Simulation summary

DFT (r2SCAN) gives a sheet of ordered In₀.₅Ga₀.₅Te (remark: doubtful) an electron affinity of 3.83 eV. DFT (PBE) predicts that the (0001) surface of Li3Bi in P63/mmc (12.7 Å film) has an electron affinity of 2.31 eV. DFT (PBEsol) gives the β-cristobalite silica (110) surface in I-42d (7.1 Å film) an electron affinity of 4.47 eV. Experimentally, SiO2 (phase not stated) has an electron affinity of 0.9 eV. DFT (PBEsol) gives a (010) film of KO₃Cl (about 8 Å thick, with Se for the outermost O) an electron affinity of 3.38 eV. rev-vdW-DF2 predicts that a sheet of GeSb2S2Te2 in R3m (1 layer) (remark: doubtful) has an electron affinity of 5.55 eV. DFT-LDA predicts that the monoclinic lanthanum yttrium oxide (001) surface in C2/m (22.9 Å film) has an electron affinity of 1.74 eV. PBE+D3(BJ) predicts that the rhombohedral ordered Mg₀.₅Zn₀.₅O (11-20) surface in R-3m (6.1 Å film) has an electron affinity of 3.89 eV. DFT (PBEsol) predicts that the orthorhombic Al₂GaAs₃ (010) surface in Imm2 (12.2 Å film) has an electron affinity of 4.20 eV. DFT (PBEsol) predicts that the (11-20) surface of CdHgZnSe3 in P3m1 (10.5 Å film) has an electron affinity of 4.58 eV. HSEsol gives the orthorhombic ordered In₀.₂Ga₀.₆Al₀.₂As (010) surface in Imm2 (8.1 Å film) an electron affinity of 3.86 eV. DFT (PBE) gives a sheet of 3R-MoSSe in R3m (1 layer) (remark: doubtful) an electron affinity of 3.50 eV. DFT (PBE) predicts that a (11-20) film of Ga3Al2Sb5 (about 9 Å thick ({110} on the underlying cubic axes)) has an electron affinity of 3.94 eV. DFT (PBEsol) predicts that the trigonal ordered Sn₀.₅Ge₀.₂₅Si₀.₂₅ (11-20) surface in P3m1 (8.4 Å film, hydrogen-capped) has an electron affinity of 3.63 eV. rVV10 predicts that a sheet of hexagonal boron nitride in P-6m2 (1 layer) has an electron affinity of 1.42 eV. When BN (cubic, F-43m) is measured, the electron affinity is -0.3 eV. DFT (PBEsol) gives the monoclinic ordered GeS₀.₅Te₀.₅ (010) surface in Cm (6.0 Å film) an electron affinity of 4.27 eV. DFT (r2SCAN) predicts that the tetragonal barium peroxide (001) surface (13.5 Å film) has an electron affinity of 1.81 eV. PBEsol+D3(BJ) predicts that the antifluorite magnesium stannide (111) surface (3.9 Å film) has an electron affinity of 3.33 eV. DFT (PBEsol) predicts that the monoclinic ordered Ga₀.₈Al₀.₂As₀.₈Sb₀.₂ (010) surface in Cm (6.1 Å film) has an electron affinity of 4.89 eV. DFT (PBE) gives the rhombohedral B₂NP (11-20) surface in R3m (8.7 Å film) an electron affinity of 4.60 eV. revTPSS gives the orthorhombic sodium bismuth sulfide (100) surface in Fdd2 (8.1 Å film) an electron affinity of 3.00 eV. SCAN predicts that the tetragonal bismuth oxysulfide (100) surface in I4/mmm (7.6 Å film) has an electron affinity of 3.31 eV. DFT-LDA gives a sheet of Ge2PBr in Pmn21 (1 layer) an electron affinity of 4.42 eV. PBE+D3(BJ) gives a sheet of 1T-tin diselenide (2 layers) an electron affinity of 5.27 eV. As measured, SnSe2 (P-3m1) has an electron affinity of 5.18 eV (n-type). DFT (PBEsol) predicts that the tetragonal In₂AlAs₃ (100) surface in I-4m2 (6.3 Å film) has an electron affinity of 4.78 eV.